Computed values

Within DFT-LDA, CrMnS2 [P4/mmm] is found to have a net magnetic moment μ of 1.68 μB/atom.
tetragonal KRbH2 [#123] was studied in r2SCAN meta-GGA (remark: without LO-TO splitting), where its ω_max(Γ) equals 798 cm⁻¹.